{"compound": "wurtzite aluminum antimonide (11-20) surface", "system": "8.7 Å thin film", "method": "DFT (PBEsol)", "surface energy per unit area [J m-2]": 0.57}
{"compound": "ordered In0.25Ga0.25Al0.5N", "space_group": "P-42m, #111", "system": "neutral native N interstitial, 64-atom supercell", "method": "DFT (PBE)", "total magnetic moment per cell [μ_B]": 1, "largest atomic spin magnetic moment [μ_B]": 0.488}
{"compound": "TaVH", "space_group": "Cm", "method": "MACE-MPA-0 (machine-learned potential)", "formation energy [eV atom⁻¹]": -0.16}
{"compound": "rhombohedral Bi", "space_group": "R-3m", "system": "(10-11) surface, 11.1 Å film", "method": "DFT (PBE)", "WF [eV]": 4.29, "observed": "Bi (rhombohedral, R-3m): work function = 4.34 eV"}